crystal & space group & system & method & remark & result \\
\hline
amorphous SiO2 with 4.1 OH per nm² & - & HfCl4 adsorbed on a full inhibitor layer of CF3COOH (bound by CF3COOH + OH* → C2O2F3* + H2O; 3.4 per nm²), 1.45 nm² cell, gas at 10 Pa & transition-state theory on ωB97M-V//r2SCAN+rVV10 & not checked against measurements; one patch of a glass that a learned potential made; the slab has a lower form; with estimated vibrations & log10 θ$_{mol}$,eq (fractional, non-reactive) at 250 °C -6.5 \\
beryllium-doped wurtzite ZnO (50% of cation sites) & - & no applied stress, one quasirandom Zn$_{24}$Be$_{24}$O$_{48}$ supercell, single-domain homogeneous reversal by way of the h-BN-type structure & r2SCAN+rVV10 & not checked against measurements & ΔE$_{sw}$ (switching barrier) 223.7 meV per formula unit; ΔE(reversed − initial), same dopant site occupancy -3.0 meV per formula unit; ½ΔP on switching, c-axis component 101.2 μC/cm2 \\
diamond cubic Si & Fd-3m & interstitial Be, in its lowest form at each charge & HSE & - & charge-state +2 relaxation volume, Fermi level pinned to the valence band edge 3.8 Å³; relaxation volume for q = +2, E$_F$ at the CBM -1.9 Å³; strain derivative of the defect formation energy, dE_f/dε, for biaxial tension in the (001) plane, q = +2, E$_F$ at the VBM -29 meV/%; slope of defect formation energy vs. tensile strain, uniaxial stress along [110], charge +2, Fermi level at the valence band edge -14 meV/% \\
indium gallium zinc oxide (InGaZnO$_4$) & P2/m & zinc vacancy paired with the zinc vacancy, Ga and Zn ordered in rows, charge -1, spin 1/2, about C1 symmetry, nucleus: In with 6 O at 2.07 to 2.30 Å, 3.9 Å from the atom with the most spin & r2SCAN on HSE06 geometries & - & ¹¹⁵In nuclear quadrupole coupling constant -235 MHz; atomic spin population (Voronoi partitioning) 0.000 electrons \\
baddeleyite-type hafnium(IV) oxide & - & cobalt interstitial, spin magnetic moments of 2 and 1 μB in charge states +1 and 0, respectively, metastable in charge state +1 & HSE06 + one-dimensional multiphonon theory & near or past the s-wave limit, so it only shows fast capture; such values missed their lab check badly, and real capture can be far faster & direct MPE electron capture cross section at room temperature (initial charge +1) 1.2e-13 cm²; direct MPE electron capture cross section at 150 K (initial charge +1) 2.9e-13 cm²; direct MPE electron capture cross section at 450 K (initial charge +1) 7e-14 cm²; electron capture coefficient C$_n$ at room temperature by direct multiphonon capture, initial charge state +1 1.1e-06 cm³/s; thermal activation energy of σ$_n$ near 300 K, electron capture at q = +1 -0.03 eV \\
reaction Ru(chd)(CO)3* + O* → Ru(chd)(CO)2* + CO2* on Ru(0001) & - & chd: 1,3-cyclohexadiene & optB88-vdW//rev-vdW-DF2 & this method puts whole depositions too far uphill & reaction energy for separately adsorbed reactants and products 0.82 eV \\
RhO(MeCp) adsorbed on Rh(111) & - & - & rev-vdW-DF2 & - & nearest-neighbour distance from adsorbate Rh to surface Rh 2.57 Å; nearest-neighbour O_ads–Rh_surf distance 2.01 Å; longest Rh-C bond length in the adsorbate 2.25 Å; longest intra-adsorbate C-C bond length 1.49 Å; Rh–O bond distance in the adsorbate 2.02 Å \\
tetragonal (P42/nmc) Hf0.5Zr0.5O2 with Gd on 12.5% of the cation sites and compensating vacancies on 3.12% of the O sites & - & clamped to the polar phase's (001) plane at +2% biaxial strain, in its own lowest orientation, one quasi-random Hf14Zr14Gd4O62 cell & r2SCAN+rVV10 & the tetragonal cell is distorted, and is tetragonal only on average & Gd effective coordination number 7.2; d$_{mean}$(Gd), bond length 2.370 Å; Hf effective coordination number 6.3; d$_{mean}$(Hf), bond length 2.132 Å; Zr effective coordination number 6.3; d$_{mean}$(Zr), bond length 2.155 Å \\
bare (0001) face of beta-Si$_3$N$_4$ & - & O atom (in C2H3O; bonded to C, and to Si of the surface) of reacted acetic acid (split into C2H3O (on N and Si) and OH (on Si)), at a coverage of 0.67/nm² & PBEsol ΔSCF on r2SCAN+rVV10 geometries & not checked against measurements; the surface is metastable, as it has a lower form; other products may be lower; less sure, as electrons probably drifted into a level that the hole pulls down & O 1s binding energy shift relative to O bonded to C in gas-phase AcOH 0.72 eV \\
S-covered Ni(111) at a coverage of 14.4 S atoms/nm², starting from the clean surface & - & 0.62 nm² slab cell & r2SCAN+rVV10 & a rebuilt layer, which a real surface needn't reach & mean QTAIM (Bader) atomic charge of added S bonded to 5 Ni -0.59 e; d_S-Ni (avg.), added S bound to 5 Ni 2.270 Å \\
Mg substituting for Sn in free-standing monolayer 1T-SnSe$_2$ & - & - & rev-vdW-DF2 & a lower bound, as the guest's own compounds aren't counted; not checked against measurements & formation energy of the neutral defect (Sn-rich, Mg from hcp Mg) -0.44 eV; formation energy of the neutral defect (Se-rich, Mg from hcp Mg) -1.25 eV \\
substrate-free Hf$_{0.5}$Zr$_{0.5}$O$_2$ film with a thickness of 6 cation layers, cut parallel to the (001) plane of the polar Pca21 crystal & - & polar axis c, Hf and Zr in alternate planes, 1×2 cell, with 2 × (OH⁻ added on the positive face and H⁺ added on the negative face), doped with 1 Ti for Hf per 53 Å² cell, dopants in the outermost cation layer at the polarization's negative face & LDA on r2SCAN+rVV10 geometries & the same calculation in r2SCAN+rVV10 missed its lab check & E$_{segr}$ relative to Ti in the middle of the slab (negative means segregation is preferred) -0.645 eV per Ti \\
one extra H2O molecule (intact or dissociated into two OH groups) in amorphous In-Ga-Zn-O (In:Ga:Zn = 3:1:2) & - & at a site beside a void where it rests at charge 0 as two hydroxyls, with O bonded to In at 2.19 Å, In at 2.21 Å, In at 2.27 Å, and O bonded to Zn at 2.03 Å, In at 2.10 Å, Fermi level at the conduction band minimum, against water vapour & HSE06 (relaxed in HSE06) & a learned potential made the glass; not checked against measurements, and a related check on crystals missed; without dispersion; one site in one model; includes a lasting rearrangement of the glass & formation energy in charge state 0 -1.17 eV \\
aqueous Ge-Sn scission with F⁻ as the etching species (GeH$_2$(OH)-SnH$_3$ cluster for GeSn) & - & direct mechanism with no adduct intermediate, 3 additional explicit waters, etchant concentration 1 mol/L & ωB97M-V/SMD//B3LYP-D4 & this method missed its lab check & gas-phase electronic component of the free-energy barrier at 25 °C -9.7 kJ mol⁻¹; contribution of implicit solvation to the free energy of activation at 25 °C 83.6 kJ mol⁻¹; ΔZPVE term in ΔG‡ (25 °C) -2.1 kJ mol⁻¹; thermal enthalpy contribution to the Gibbs free energy of activation at 25 °C -3.9 kJ mol⁻¹; activation entropy term −TΔS‡ at 25 °C 61.6 kJ mol⁻¹ \\
interstitial O in amorphous In-Ga-Zn oxide (In:Ga:Zn = 10:1:1) & - & at a site where it rests at charge 0 as a peroxide ion, with O bonded to In at 2.24 Å, Ga at 2.26 Å, In at 2.27 Å, and O bonded to In at 2.14 Å, In at 2.29 Å, Fermi level at the conduction band minimum, against ½O2 & HISS & a learned potential made the glass; not checked against measurements, and a related check on crystals missed; one site in one model & formation energy in charge state 0 1.04 eV; formation energy in charge state -2 -0.97 eV \\
Si(SiCl$_3$) + Cl channel of gas-phase Si(SiCl$_3$)Cl dissociation & - & - & B2GP-PLYP-D3(BJ)//ωB97X-D3(BJ) & not checked against measurements & bond dissociation energy D_0 4.18 eV \\